DFT results

| formula | symmetry | case | theory | ΔE relative to the R3m ordered structure (25% unlike pairs) [meV/atom] |
|---|---|---|---|---|
| Cd2STe | No. 160 | 50% unlike-species pairs, R3m ordering | GGA-PBEsol | 2.569 |